Relaxed structures from a DFT study of interstitial Au in B4C (Cm)

They can include metastable forms and reference structures, such as a clean host or a free molecule. Learned potentials proposed many of the starting structures, and made any amorphous part.

A periodic cell (AuB96C24, charge +4, net moment 1 μB), relaxed in r2SCAN with forces of up to 0.31 eV/Å left:
121
Lattice="-4.8622 0 8.8409 -8.7521 -5.594 -0.0004 8.7521 -5.594 0.0004" pbc="T T T"
B 0.882 -9.752 0.505
B 0.886 -7.052 0.505
B -3.492 -6.97 0.505
B 5.148 -6.926 0.508
B -3.599 -4.282 0.503
B 0.907 -4.177 0.503
B 5.264 -4.243 0.507
B 0.913 -1.44 0.499
B -1.988 -9.295 1.326
B -1.986 -7.515 1.321
B -6.333 -6.486 1.32
B 2.362 -6.503 1.316
B -6.392 -4.712 1.313
B 2.416 -4.725 1.321
B -2.108 -3.801 1.266
B -2.116 -1.821 1.263
B -0.555 -10.275 1.418
B -4.922 -7.504 1.422
B 3.746 -7.5 1.411
B -0.558 -6.526 1.423
B -0.566 -4.777 1.382
B -5.001 -3.711 1.412
B 3.83 -3.711 1.425
B -0.564 -0.831 1.379
B 0.952 -9.756 2.267
B -7.682 -7.01 2.302
B -3.417 -6.977 2.258
B 0.953 -7.045 2.266
B 5.231 -6.96 2.262
B -3.516 -4.255 2.259
B 1.062 -4.201 2.303
B 5.339 -4.236 2.259
Au -0.702 -2.795 2.516
B -2.531 -8.403 2.78
B -6.911 -5.572 2.801
B 1.841 -5.636 2.798
B -4.31 -8.404 2.892
B -8.707 -5.579 2.9
B 0.045 -5.63 2.9
B -4.488 -2.811 2.891
B -2.792 -2.809 2.925
C 1.087 -8.402 3.082
C -3.308 -5.618 3.084
C 5.443 -5.598 3.088
C 1.232 -2.806 3.158
B -0.256 -8.401 3.563
B -4.643 -5.597 3.567
B 4.107 -5.613 3.567
C -1.593 -8.403 4.072
C -5.976 -5.588 4.087
C 2.774 -5.621 4.086
C -1.931 -2.818 4.223
B -6.625 -8.404 4.413
C -4.976 -8.401 4.403
B 1.922 -8.402 4.422
C -9.465 -5.598 4.358
B -2.448 -5.623 4.403
C -0.718 -5.606 4.356
B 6.308 -5.594 4.404
C -5.121 -2.807 4.4
B 0.392 -2.789 4.755
B -1.556 -9.765 4.923
B -1.554 -7.04 4.921
B -5.859 -6.926 4.945
B 2.889 -4.287 4.946
B -5.945 -4.234 4.948
B -1.641 -4.167 4.947
B 2.804 -6.974 4.952
B -1.638 -1.463 4.951
B -8.863 -6.58 5.671
B -0.037 -6.482 5.725
B -8.789 -4.731 5.726
B -0.115 -4.639 5.671
B -2.986 -10.292 5.847
B -4.39 -9.311 5.767
B -7.301 -7.494 5.848
B -4.386 -7.5 5.766
B 1.359 -7.486 5.843
B -7.392 -3.722 5.843
B -4.446 -3.712 5.773
B 1.442 -3.707 5.847
B -4.447 -1.911 5.771
B -2.984 -6.517 5.851
B -3.037 -4.716 5.865
B -3.032 -0.907 5.866
B -5.82 -6.96 6.7
B -1.453 -7.016 6.666
B 2.872 -6.985 6.697
B -10.212 -4.196 6.67
B -5.88 -4.226 6.693
B -1.517 -4.179 6.7
B 2.926 -4.25 6.7
B -1.519 -1.44 6.701
B -4.975 -8.401 7.216
B -9.351 -5.643 7.189
B -0.595 -5.57 7.185
B -5.003 -2.809 7.218
B -6.755 -8.402 7.342
B -11.149 -5.601 7.316
B -2.399 -5.611 7.314
B -6.812 -2.811 7.319
C -1.344 -8.398 7.471
C -5.734 -5.604 7.511
C 3.016 -5.605 7.51
C -1.357 -2.81 7.507
B -2.689 -8.399 7.955
B -7.074 -5.579 8.003
B 1.676 -5.633 8.002
B -2.706 -2.81 7.972
C -4.024 -8.402 8.486
C -8.425 -5.619 8.48
C 0.325 -5.592 8.48
C -4.037 -2.808 8.501
C -7.499 -8.402 8.799
B -0.525 -8.404 8.808
C -11.866 -5.599 8.795
B -4.84 -5.615 8.806
C -3.116 -5.609 8.795
C -7.549 -2.811 8.802
B -0.484 -2.811 8.823
B -4.839 -0.003 8.803

A periodic cell (AuB96C24, charge -4, net moment 1 μB), relaxed in r2SCAN with forces of up to 0.22 eV/Å left:
121
Lattice="-4.8622 0 8.8409 -8.7521 -5.594 -0.0004 8.7521 -5.594 0.0004" pbc="T T T"
B 8.69 -5.599 0.012
B 4.316 -8.385 0.07
B 0.816 -9.763 0.539
B 0.804 -7.069 0.521
B -3.518 -4.173 0.537
B 0.723 -4.189 0.483
B 5.363 -4.177 0.472
B 0.805 -1.452 0.519
B 5.208 -7.013 0.602
B -3.629 -6.76 0.572
B -1.916 -7.568 1.229
B 2.228 -4.928 1.24
B 4.059 -5.002 1.268
B -2.026 -3.7 1.346
Au 3.174 -3.084 1.323
B -1.949 -9.43 1.381
B 2.288 -6.642 1.389
B -0.611 -6.537 1.449
B -6.443 -6.417 1.381
B -6.44 -4.653 1.363
B -0.649 -4.728 1.426
B -2.013 -1.912 1.359
B -0.571 -10.329 1.502
B 3.756 -7.565 1.527
B -4.962 -3.734 1.493
B -0.597 -0.921 1.456
B -4.823 -6.877 1.81
B 0.877 -4.223 2.244
B 0.903 -9.767 2.297
B 0.861 -7.054 2.285
B -3.2 -6.873 2.312
B 5.4 -4.296 2.315
B -3.419 -4.228 2.313
B -3.404 -1.39 2.344
B 0.9 -1.421 2.287
B -2.514 -8.402 2.75
B -6.991 -5.566 2.846
B 1.736 -5.644 2.807
B -2.557 -2.808 2.824
B -0.02 -5.611 2.927
B -4.222 -8.322 3.014
B -8.743 -5.604 2.95
B 4.123 -5.446 2.971
B -4.356 -2.811 2.962
C 1.067 -8.408 3.124
B -4.643 -5.819 3.125
C -3.162 -5.549 3.147
C 1.052 -2.83 3.076
C 5.591 -5.65 3.157
B -0.269 -8.391 3.585
B -0.269 -2.806 3.61
C 2.857 -5.564 3.938
C -5.896 -5.56 3.997
C -1.597 -8.375 4.098
C -1.6 -2.787 4.124
B -6.777 -8.388 4.378
C -5.002 -8.375 4.416
B 1.964 -8.37 4.437
C -9.458 -5.569 4.435
C -0.702 -5.586 4.45
C -5.072 -2.776 4.431
B -11.194 -5.606 4.479
B -2.43 -5.55 4.473
B -5.879 -6.917 4.859
B 2.853 -6.882 4.906
B 2.85 -4.251 4.887
B -5.905 -4.244 4.93
B -1.571 -9.738 4.965
B -1.557 -7.011 4.969
B -1.551 -4.145 5.003
B -1.539 -1.414 4.986
B -4.402 -7.486 5.744
B -7.332 -7.433 5.741
B -4.439 -9.304 5.784
B 1.381 -7.45 5.846
B -0.049 -6.486 5.818
B -8.781 -6.449 5.775
B -8.803 -4.66 5.783
B -0.043 -4.688 5.816
B -4.451 -3.673 5.801
B 1.388 -3.678 5.813
B -4.451 -1.852 5.808
B -3.012 -10.278 5.878
B -3.003 -6.487 5.853
B -3.019 -4.656 5.883
B -7.371 -3.683 5.85
B -3.001 -0.902 5.895
B -5.8 -6.903 6.582
B -1.504 -9.747 6.716
B -10.219 -6.993 6.704
B -1.509 -7.007 6.719
B 2.811 -6.896 6.742
B -5.903 -4.224 6.717
B -1.501 -4.151 6.732
B 2.841 -4.2 6.702
B -5.01 -8.369 7.171
B -6.77 -8.265 7.187
B -9.36 -5.547 7.247
B -5.011 -2.766 7.219
B -11.163 -5.594 7.341
B -2.465 -5.594 7.323
B -0.65 -5.601 7.279
B -6.805 -2.776 7.325
C -5.857 -5.61 7.493
C -1.276 -2.749 7.486
C -1.408 -8.376 7.57
C 2.799 -5.525 7.63
B -2.762 -8.402 8.023
B -7.18 -6.064 8.103
B -2.552 -2.852 8.277
B -8.739 -8.422 8.434
C -4.114 -8.417 8.496
C -7.357 -7.574 8.522
C -8.478 -5.441 8.547
B 1.569 -5.159 8.495
C -4.047 -2.815 8.479
C 0.075 -5.654 8.706
C -3.272 -5.662 8.762
C -11.919 -5.591 8.827
B -4.979 -5.636 8.806
C -7.53 -2.769 8.835

A periodic cell (AuB96C24, charge +3), relaxed in r2SCAN with forces of up to 0.62 eV/Å left:
121
Lattice="-4.8622 0 8.8409 -8.7521 -5.594 -0.0004 8.7521 -5.594 0.0004" pbc="T T T"
B 4.344 -2.807 0.001
B 2.656 -8.385 0.506
B -3.527 -6.972 0.526
B 5.301 -6.931 0.506
B -3.456 -4.276 0.506
B 0.867 -4.168 0.506
B 5.228 -4.234 0.525
B 0.872 -1.444 0.504
B 0.71 -9.749 0.566
B 0.712 -7.063 0.57
B 2.28 -6.578 1.266
B -6.372 -6.481 1.313
B 2.379 -4.725 1.312
B -6.476 -4.632 1.265
B -1.981 -3.711 1.342
B -1.978 -1.907 1.341
B -2.03 -9.306 1.356
B -4.97 -7.485 1.428
B -2.03 -7.499 1.353
B 3.861 -7.49 1.401
B -0.571 -4.681 1.433
B -4.897 -3.708 1.401
B 3.783 -3.721 1.43
B -0.568 -0.935 1.437
B -0.639 -10.332 1.474
B -0.636 -6.472 1.476
B 0.879 -9.778 2.308
B -3.459 -6.983 2.275
B 0.878 -7.022 2.31
B 5.345 -6.958 2.271
B -3.412 -4.248 2.269
B 0.96 -4.185 2.26
B 5.294 -4.224 2.274
B 0.967 -1.426 2.257
B -2.579 -8.4 2.795
B -6.931 -5.568 2.779
B 1.817 -5.636 2.783
B -2.553 -2.806 2.79
B -4.374 -8.402 2.91
B -8.737 -5.632 2.905
B 0.014 -5.575 2.909
B -4.329 -2.806 2.914
C 1.059 -8.401 3.104
C -3.31 -5.602 3.088
C 5.442 -5.604 3.09
C 1.096 -2.802 3.071
B -0.282 -8.401 3.582
B -4.646 -5.626 3.586
B 4.106 -5.58 3.587
B -0.254 -2.806 3.556
C -1.619 -8.399 4.076
C -5.992 -5.594 4.064
C 2.759 -5.611 4.064
C -1.602 -2.808 4.062
C -5.08 -8.399 4.411
C -9.445 -5.625 4.373
B -2.419 -5.596 4.394
C -0.694 -5.579 4.375
B -6.796 -2.808 4.408
C -5.064 -2.806 4.379
B 1.934 -2.805 4.404
B -2.417 -0.02 4.393
B -1.528 -9.779 4.907
B -1.526 -7.022 4.908
B 2.836 -6.969 4.928
B -5.988 -6.944 4.932
B 2.766 -4.26 4.93
B -5.913 -4.239 4.928
B -1.557 -4.16 4.931
B -1.552 -1.454 4.93
B -4.477 -9.355 5.742
B -4.477 -7.445 5.741
B -8.81 -6.526 5.743
B 0.005 -6.47 5.709
B -8.749 -4.738 5.708
B -0.057 -4.683 5.741
B -2.992 -10.308 5.814
B -7.414 -7.492 5.822
B 1.401 -7.486 5.828
B -2.991 -6.491 5.815
B -2.991 -4.694 5.848
B -7.35 -3.721 5.83
B -4.409 -3.711 5.753
B 1.339 -3.713 5.824
B -4.409 -1.906 5.75
B -2.991 -0.917 5.85
B -1.33 -7.011 6.648
B -10.087 -4.193 6.65
B -5.925 -6.957 6.675
B 2.905 -6.979 6.675
B 2.829 -4.25 6.674
B -5.845 -4.229 6.676
B -1.477 -4.17 6.684
B -1.478 -1.442 6.684
B -9.338 -5.632 7.195
B -0.584 -5.573 7.196
B -4.966 -2.806 7.195
B -6.905 -8.401 7.303
B -5.195 -8.4 7.294
Au -3.01 -8.404 7.344
B -11.135 -5.611 7.316
B -2.382 -5.595 7.316
B -6.748 -2.806 7.303
C -0.99 -8.397 7.37
C -5.74 -5.595 7.509
C 3.012 -5.614 7.506
C -1.355 -2.806 7.504
B -7.08 -5.618 7.975
B 1.673 -5.588 7.976
B -2.698 -2.807 7.973
C -8.412 -5.619 8.496
C 0.342 -5.586 8.497
C -4.031 -2.806 8.495
C -4.49 -8.407 8.693
C -7.555 -8.399 8.816
C -11.912 -5.606 8.786
B -4.889 -5.584 8.834
C -3.155 -5.595 8.788
B -9.094 -2.806 8.766
C -7.424 -2.805 8.82
B -4.893 -0.034 8.833

A periodic cell (AuB96C24, net moment 1 μB), relaxed in r2SCAN with forces of up to 0.28 eV/Å left:
121
Lattice="-4.8622 0 8.8409 -8.7521 -5.594 -0.0004 8.7521 -5.594 0.0004" pbc="T T T"
B 0 -11.143 0.006
B -4.335 -8.337 0.026
B -0.053 -5.562 0.014
B -4.408 -2.852 0.009
B 5.843 -4.12 0.34
B 0.888 -9.72 0.548
B 5.311 -7.112 0.452
B 0.844 -6.997 0.536
B -3.476 -6.894 0.535
Au 4.037 -5.112 0.537
B -3.509 -4.24 0.545
B 0.827 -4.121 0.543
B 0.879 -1.395 0.537
B 3.802 -7.506 1.442
B -4.928 -7.389 1.434
B -1.98 -7.407 1.397
B 2.325 -6.47 1.383
B -6.364 -6.447 1.359
B -6.363 -4.671 1.368
B -2.005 -3.705 1.37
B -1.973 -1.899 1.352
B -0.559 -0.873 1.446
B -0.509 -10.23 1.492
B -1.863 -9.201 1.5
B -0.585 -6.452 1.464
B -0.605 -4.663 1.455
B 2.243 -4.543 1.51
B -4.949 -3.711 1.458
B 3.627 -3.46 1.645
B -3.362 -9.749 2.27
B 0.981 -9.736 2.297
B -7.803 -6.983 2.287
B 0.922 -6.99 2.301
B 5.338 -6.96 2.268
B -3.412 -6.907 2.296
B -3.436 -4.201 2.289
B 0.845 -4.124 2.336
B -2.534 -8.326 2.828
B -6.919 -5.567 2.81
B 1.765 -5.558 2.846
B -2.56 -2.777 2.804
B -8.708 -5.566 2.925
B -0.02 -5.571 2.92
B -4.352 -2.777 2.919
B -4.329 -8.336 2.955
C 1.079 -8.363 3.119
C -3.318 -5.55 3.118
C 5.464 -5.56 3.09
C 1.044 -2.747 3.137
B -0.261 -8.369 3.604
B -4.655 -5.562 3.592
B 4.121 -5.559 3.6
B -0.293 -2.743 3.618
C -1.601 -8.363 4.104
C -5.985 -5.563 4.1
C 2.772 -5.56 4.094
C -1.633 -2.771 4.103
B -2.427 -11.165 4.426
B -6.809 -8.365 4.438
B 1.953 -8.356 4.438
C -5.067 -8.344 4.422
C -9.446 -5.568 4.408
B -2.449 -5.564 4.419
C -0.742 -5.578 4.374
C -5.073 -2.766 4.408
B -1.591 -7.011 4.928
B -1.561 -9.729 4.957
B -5.939 -6.922 4.952
B 2.816 -6.919 4.976
B -5.932 -4.202 4.955
B 2.825 -4.199 4.967
B -1.571 -4.134 4.952
B -1.567 -1.413 4.962
B -0.074 -6.496 5.685
B -0.056 -4.691 5.75
B -4.428 -9.261 5.784
B -4.437 -7.461 5.766
B -8.803 -6.471 5.777
B -3.034 -6.483 5.827
B -8.801 -4.671 5.774
B -3.017 -4.657 5.847
B -4.428 -3.662 5.77
B -4.438 -1.861 5.784
B -3.006 -10.256 5.861
B 1.369 -7.455 5.861
B -7.376 -7.449 5.857
B -7.375 -3.674 5.863
B 1.377 -3.68 5.87
B -3.009 -0.882 5.866
B -1.547 -7.032 6.648
B -5.855 -9.789 6.721
B -1.495 -9.753 6.698
B -10.239 -6.994 6.709
B -5.85 -6.923 6.688
B 2.885 -6.906 6.736
B -5.856 -4.182 6.697
B -1.488 -4.158 6.689
B -0.628 -5.674 7.093
B -4.985 -8.351 7.221
B -9.367 -5.57 7.223
B -4.989 -2.757 7.22
B -6.763 -8.303 7.322
B -11.162 -5.569 7.339
B -2.463 -5.593 7.284
B -6.777 -2.782 7.336
C -1.375 -8.386 7.517
C -5.749 -5.557 7.517
C -1.343 -2.782 7.54
C 3.006 -5.551 7.554
B -2.715 -8.373 8
B -7.093 -5.548 7.979
B -2.698 -2.758 8.004
C 0.444 -6.123 8.108
B 1.656 -5.299 8.165
C -4.045 -8.352 8.525
C -8.417 -5.562 8.511
C -4.038 -2.762 8.516
C -7.468 -8.209 8.802
C -11.878 -5.556 8.833
C -3.236 -5.582 8.792
C -7.473 -2.881 8.839

A periodic cell (AuB96C24, charge -2, net moment 1 μB), relaxed in r2SCAN with forces of up to 0.52 eV/Å left:
121
Lattice="-4.8622 0 8.8409 -8.7521 -5.594 -0.0004 8.7521 -5.594 0.0004" pbc="T T T"
C -2.626 -8.402 0.018
B -0.055 -5.604 0.028
C 1.723 -5.613 0.006
B -4.304 -2.817 0.016
B 4.409 -2.843 0.049
B 0.93 -9.726 0.47
B 0.874 -7.039 0.547
B 5.31 -6.976 0.545
B -3.448 -4.271 0.534
B 0.905 -1.424 0.537
B -3.466 -6.987 0.568
B 5.281 -4.263 0.566
B 0.866 -4.174 0.568
B -0.511 -10.222 1.348
B -6.335 -6.496 1.345
B -6.308 -4.681 1.299
B -1.964 -9.287 1.37
B -1.974 -7.505 1.388
B 3.844 -7.493 1.438
B 2.378 -6.522 1.383
B 2.371 -4.716 1.383
B -4.885 -3.713 1.422
B -1.948 -3.721 1.369
B -1.934 -1.914 1.381
B -0.52 -0.882 1.407
B -4.925 -7.512 1.45
B -0.564 -6.52 1.468
B -0.557 -4.705 1.472
B 3.822 -3.745 1.473
B 1.07 -9.694 2.185
B -7.74 -7.008 2.249
B 0.918 -7.062 2.341
B -3.423 -6.996 2.306
B -3.394 -4.244 2.278
B 0.925 -4.152 2.329
B 5.358 -4.247 2.312
B -3.384 -1.404 2.286
B -8.622 -5.462 2.694
B -2.541 -8.4 2.836
B -6.878 -5.555 2.754
B 1.817 -5.604 2.813
B -2.512 -2.848 2.824
B -4.352 -8.41 2.93
B 0.032 -5.615 2.937
B -4.291 -2.8 2.889
C -3.281 -5.614 3.126
C 5.496 -5.641 3.128
C 0.987 -2.763 3.116
C 1.034 -8.442 3.16
B -4.623 -5.617 3.593
B 4.148 -5.584 3.587
B -0.341 -2.332 3.722
B -0.304 -8.949 3.793
C -1.659 -8.363 4.142
C -5.963 -5.572 4.093
C 2.805 -5.56 4.08
B -9.414 -5.068 4.116
C -1.674 -2.956 4.158
C -5.104 -8.38 4.411
C -9.341 -6.54 4.359
C -0.673 -5.639 4.427
B -6.7 -2.766 4.382
C -4.972 -2.761 4.372
B 1.889 -2.785 4.423
B -2.354 -0.077 4.437
B -2.419 -5.642 4.462
B 2.896 -6.914 4.937
B -5.757 -4.179 4.935
B 2.8 -4.214 4.949
B -1.763 -9.68 5.007
B -1.535 -7.05 4.957
B -5.971 -6.946 4.969
B -1.523 -4.258 4.953
B -1.799 -1.69 5.098
B -4.477 -9.275 5.778
B -4.449 -7.482 5.783
B -0.012 -6.533 5.783
B -0.026 -4.745 5.792
B -4.273 -3.663 5.781
B -4.377 -1.874 5.753
B -3.099 -10.27 5.946
B -7.4 -7.563 5.946
B 1.486 -7.428 5.859
B -8.913 -6.797 5.893
B -2.987 -6.529 5.889
B -2.931 -4.721 5.89
B 1.378 -3.742 5.879
B -6.974 -3.518 5.894
B -3.049 -0.894 5.908
Au -8.536 -4.607 6.032
B -1.463 -7.055 6.715
B -5.881 -6.936 6.724
B 2.979 -6.927 6.699
B -5.63 -4.183 6.706
B -1.448 -4.242 6.724
B 2.889 -4.206 6.708
B -1.589 -1.506 6.83
B -1.744 -9.791 6.853
B -5.003 -8.37 7.23
B -0.581 -5.643 7.243
B -4.85 -2.751 7.223
B -6.766 -8.407 7.372
B -11.282 -5.641 7.394
B -2.39 -5.636 7.365
B -6.608 -2.731 7.362
B -9.589 -5.72 7.471
C 3.065 -5.571 7.513
C -5.77 -5.537 7.528
C -1.312 -8.388 7.582
B -7.27 -5.448 7.638
C -1.339 -2.917 7.596
B -2.685 -8.459 7.918
B 1.721 -5.597 7.994
B -2.658 -2.844 8.08
C -4.013 -8.362 8.47
C 0.391 -5.616 8.525
C -8.442 -5.665 8.57
C -3.993 -2.791 8.558
B -4.845 -11.168 8.835
C -11.906 -5.601 8.831
C -7.417 -2.809 8.832

A periodic cell (AuB96C24, charge -3), relaxed in r2SCAN with forces of up to 0.37 eV/Å left:
121
Lattice="-4.8622 0 8.8409 -8.7521 -5.594 -0.0004 8.7521 -5.594 0.0004" pbc="T T T"
B -0.012 -11.157 0.007
B -0.016 -5.605 0.023
C -2.523 -2.811 0.024
B 0.896 -9.749 0.507
B 0.892 -7 0.511
B -3.471 -6.932 0.508
B 5.286 -6.915 0.461
B -3.477 -4.243 0.49
B 5.301 -4.243 0.48
B 0.881 -4.149 0.538
B 0.898 -1.409 0.53
B -1.959 -9.276 1.329
B -1.965 -7.478 1.337
B -6.34 -6.482 1.349
B 2.398 -6.458 1.312
B -6.343 -4.685 1.323
B 2.398 -4.676 1.338
B -1.958 -1.877 1.333
B -0.546 -10.255 1.426
B -4.911 -7.485 1.42
B 3.845 -7.451 1.381
B -0.556 -6.488 1.437
B -0.557 -4.678 1.434
B -4.914 -3.672 1.39
B -1.97 -3.697 1.36
B 3.844 -3.699 1.413
B -0.543 -0.884 1.428
B -3.385 -9.8 2.248
B 0.978 -9.716 2.231
B 0.963 -6.99 2.226
B 5.36 -6.939 2.212
B -3.42 -4.199 2.234
B -7.789 -6.988 2.273
B -3.408 -6.968 2.259
B 0.953 -4.161 2.277
B -2.462 -8.379 2.793
B -6.916 -5.568 2.782
B 1.829 -5.58 2.776
B -4.277 -2.765 2.846
B -2.531 -2.771 2.751
B -4.312 -8.387 2.895
C 1.163 -8.327 2.93
B -8.72 -5.559 2.893
B 0.011 -5.583 2.897
C -3.362 -5.57 3.055
C 5.481 -5.59 3.06
C 1.067 -2.776 3.101
B 4.14 -5.577 3.536
B -4.679 -5.557 3.592
B -0.281 -2.783 3.563
B 0.059 -8.532 3.973
C 2.814 -5.531 4.033
C -1.516 -8.387 4.092
C -6.007 -5.598 4.111
C -1.625 -2.763 4.056
B -6.597 -2.757 4.158
C -4.905 -2.67 4.322
C -5.08 -8.383 4.387
C -9.488 -5.613 4.377
B -2.512 -5.564 4.382
B 6.304 -5.594 4.407
C -0.815 -5.519 4.353
B 1.932 -2.791 4.427
B 3.069 -6.926 4.84
B -1.644 -9.727 4.932
B -1.689 -7.027 4.906
B 2.808 -4.224 4.944
B -1.634 -4.107 4.914
B -1.543 -1.415 4.919
B -5.952 -6.961 4.952
B -6.112 -4.282 5.04
B -7.743 -3.632 5.088
B -4.465 -7.489 5.75
B -0.359 -6.296 5.711
B -8.873 -4.753 5.742
B -4.418 -3.665 5.666
B -4.29 -1.887 5.701
B -3.029 -10.286 5.834
B -4.448 -9.292 5.757
B -8.831 -6.512 5.774
B -3.091 -6.468 5.823
B -3.067 -4.656 5.793
B -0.162 -4.597 5.76
B -2.958 -0.909 5.832
B -7.383 -7.472 5.87
B 1.346 -3.694 5.865
Au 1.273 -7.288 6.005
B -7.284 -4.176 6.485
B -1.509 -9.758 6.679
B -5.859 -6.959 6.715
B -1.609 -6.95 6.68
B 2.883 -4.235 6.704
B -1.588 -4.112 6.678
B -1.5 -1.409 6.687
B -5.557 -1.333 6.703
B -5.608 -4.273 6.753
B -4.993 -8.392 7.202
B -0.746 -5.513 7.232
B -4.841 -2.794 7.222
B -6.778 -8.388 7.329
B -11.174 -5.597 7.316
B -9.418 -5.611 7.259
B -2.499 -5.534 7.313
C -1.356 -8.358 7.492
C 3.074 -5.591 7.532
B -6.534 -2.901 7.494
C -1.332 -2.762 7.512
B 1.592 -5.885 7.593
C -5.666 -5.628 7.555
B -7.168 -5.329 7.644
B -2.688 -8.371 7.994
B -2.647 -2.778 8.02
C 0.353 -5.558 8.414
C -4.03 -8.374 8.487
C -8.398 -5.615 8.486
C -3.957 -2.786 8.554
B -9.197 -8.386 8.83
C -7.478 -8.377 8.811
B -0.436 -8.369 8.8
C -11.877 -5.595 8.808
C -3.158 -5.549 8.81

A periodic cell (AuB96C24, charge -3, net moment 2 μB), relaxed in r2SCAN with forces of up to 0.27 eV/Å left:
121
Lattice="-4.8622 0 8.8409 -8.7521 -5.594 -0.0004 8.7521 -5.594 0.0004" pbc="T T T"
B 0.003 -11.152 0.014
B -0.001 -5.604 0.015
C -2.536 -2.822 0.05
B 0.9 -9.744 0.516
B 0.905 -6.998 0.509
B -3.465 -6.926 0.502
B 5.288 -6.919 0.469
B -3.489 -4.247 0.508
B 5.311 -4.245 0.469
B 0.889 -4.143 0.529
B 0.903 -1.407 0.532
B -1.959 -9.276 1.327
B -1.962 -7.475 1.334
B 2.405 -6.454 1.313
B -6.345 -4.682 1.337
B 2.404 -4.67 1.335
B -1.964 -1.876 1.34
B -0.547 -10.254 1.428
B -4.908 -7.482 1.416
B 3.844 -7.447 1.38
B -6.339 -6.479 1.355
B -0.548 -6.487 1.429
B -0.555 -4.675 1.425
B -4.922 -3.67 1.397
B -1.981 -3.7 1.376
B 3.849 -3.699 1.404
B -0.545 -0.885 1.426
B -3.388 -9.8 2.244
B 0.97 -9.714 2.243
B 0.971 -6.985 2.223
B 5.353 -6.934 2.217
B -7.793 -6.987 2.274
B -3.41 -6.964 2.256
B -3.436 -4.195 2.251
B 0.956 -4.155 2.268
B -2.469 -8.378 2.786
B -6.921 -5.57 2.791
B 1.831 -5.571 2.773
B -2.542 -2.765 2.759
B -4.296 -2.746 2.849
B -4.311 -8.387 2.885
C 1.154 -8.315 2.94
B -8.73 -5.563 2.894
B 0.019 -5.576 2.878
C -3.372 -5.572 3.064
C 5.457 -5.585 3.065
C 1.063 -2.776 3.103
B 4.121 -5.581 3.563
B -4.683 -5.542 3.621
B -0.286 -2.772 3.563
B 0.038 -8.544 3.973
C 2.787 -5.529 4.05
C -1.527 -8.391 4.083
C -6.017 -5.605 4.12
B -6.563 -2.817 4.114
C -1.632 -2.757 4.057
C -0.809 -5.504 4.323
C -4.96 -2.652 4.299
B -6.816 -8.381 4.425
C -5.074 -8.382 4.381
C -9.509 -5.624 4.371
B -2.508 -5.559 4.378
B 6.284 -5.596 4.411
B -1.657 -9.731 4.93
B -1.676 -7.026 4.888
B 3.024 -6.894 4.872
B 2.81 -4.215 4.942
B -1.628 -4.099 4.907
B -1.565 -1.417 4.923
B -5.943 -6.965 4.953
B -6.148 -4.317 5.074
B -7.762 -3.667 5.05
B -0.318 -6.259 5.647
B -4.45 -7.492 5.745
B -8.885 -4.766 5.711
B -4.439 -3.668 5.671
B -4.338 -1.884 5.713
B -3.035 -10.286 5.838
B -4.444 -9.291 5.751
B -8.836 -6.517 5.774
B -3.069 -6.465 5.82
B -3.059 -4.646 5.794
B -0.144 -4.575 5.75
B -2.985 -0.908 5.845
B -7.377 -7.472 5.869
B 1.358 -3.686 5.863
Au 1.209 -7.402 6.095
B -7.284 -4.17 6.481
B -1.507 -9.763 6.675
B -5.846 -6.963 6.715
B -1.565 -6.952 6.657
B -5.615 -4.302 6.747
B 2.891 -4.226 6.701
B -1.568 -4.111 6.67
B -1.505 -1.411 6.69
B -5.585 -1.31 6.725
B -4.981 -8.392 7.2
B -0.708 -5.513 7.208
B -4.863 -2.784 7.227
B -6.77 -8.383 7.328
B -11.174 -5.596 7.323
B -9.41 -5.607 7.252
B -2.471 -5.537 7.305
C -1.338 -8.356 7.482
C 3.106 -5.57 7.535
B -6.551 -2.963 7.55
C -1.328 -2.767 7.509
B 1.647 -5.879 7.598
C -5.649 -5.644 7.553
B -7.144 -5.308 7.646
B -2.674 -8.375 7.984
B -2.646 -2.774 8.011
C 0.384 -5.573 8.399
C -4.014 -8.375 8.485
C -8.387 -5.603 8.484
C -3.955 -2.777 8.546
B -9.193 -8.384 8.826
C -7.473 -8.375 8.808
C -11.869 -5.59 8.82
C -3.138 -5.55 8.806
B -9.189 -2.78 8.809
